First-principles data

1. TiGeN2O (Cc): revPBE (remark: doubtful) average electron effective mass 2.11 m₀
2. Y₂ScAlN₄ (R3m), neutral N vacancy (VN) (next to 6 Y), 32-atom cell, μi = μi(pure element): DFT (PBEsol) energy of formation 3.85 eV